dissociation of adsorbed CH2CHCH2 into adsorbed CH2CHCH and H on Ir(211) by r2SCAN+rVV10//rev-vdW-DF2 (remark: the same calculation in rev-vdW-DF2 missed its lab check) -> activation energy (E_a) relative to the adsorbed reactant state 0.55 eV
*CH3NCH2 → *CH3NCH + *H on the Al/Rh-terminated RhAl(110) facet by optB88-vdW//rev-vdW-DF2 (remark: the same calculation in rev-vdW-DF2 missed its lab check) -> activation energy (E_a) relative to the adsorbed reactant state 0.36 eV, transition-state energy relative to the gas-phase reactant -0.96 eV
the reaction AlH2Cl* → AlHCl* + H* on Al/Ni-terminated NiAl(110) by r2SCAN+rVV10//rev-vdW-DF2 (remark: the same calculation in rev-vdW-DF2 missed its lab check; the top lies below the separated reactants or products) -> activation energy (E_a) relative to the adsorbed reactant state -0.04 eV, transition-state energy relative to the gas-phase reactant -2.42 eV
dissociation of adsorbed SiHI into adsorbed SiH and I on Cu(111) by rev-vdW-DF2 (remark: this method missed its lab check) -> activation energy (E_a) relative to the adsorbed reactant state 0.06 eV
reaction Hf(HN(CH3)2)N* → HfN* + HN(CH3)2* on Hf/N-terminated HfN(100) by optB88-vdW//rev-vdW-DF2 (remark: the same calculation in rev-vdW-DF2 missed its lab check; the program warned about an electronic state) -> activation energy (E_a) relative to the adsorbed reactant state 0.73 eV
reaction Ti(Cp)* → Ti* + (Cp)* on Al-terminated γ-TiAl(110) by optB88-vdW//rev-vdW-DF2 (remark: the same calculation in rev-vdW-DF2 missed its lab check) -> activation energy (E_a) relative to the adsorbed reactant state 2.39 eV
dissociation of adsorbed CH2C(O)CHCO into adsorbed CHC(O)CHCO and H on Ru(10-11) by r2SCAN+rVV10//rev-vdW-DF2 (remark: the same calculation in rev-vdW-DF2 missed its lab check) -> activation energy (E_a) relative to the adsorbed reactant state 0.92 eV
the reaction Mo(acac)* → Mo* + acac* on Mo(321), acac: acetylacetonate by r2SCAN+rVV10//rev-vdW-DF2 (remark: the same calculation in rev-vdW-DF2 missed its lab check) -> activation energy (E_a) relative to the adsorbed reactant state 0.62 eV
the reaction CHNH2* → CHNH* + H* on Sc/Si-terminated ScSi(010) (axes c < a < b) by rev-vdW-DF2 (remark: this method missed its lab check) -> activation energy (E_a) relative to the adsorbed reactant state 0.81 eV
elementary step MoO(OH)Cl2* → MoO2Cl2* + H* on β-Mo2N(001) (Mo/N termination) by r2SCAN+rVV10//rev-vdW-DF2 (remark: the same calculation in rev-vdW-DF2 missed its lab check) -> activation energy (E_a) relative to the adsorbed reactant state 1.07 eV
the reaction SiF2N(CH3)2* → SiFN(CH3)2* + F* on Si-terminated C54-TiSi2(111) by RPBE//rev-vdW-DF2 -> activation energy (E_a) relative to the adsorbed reactant state 0.70 eV
dissociation of adsorbed BHCl into adsorbed BCl and H on Rh(211) by RPBE//rev-vdW-DF2 -> activation energy (E_a) relative to the adsorbed reactant state 0.01 eV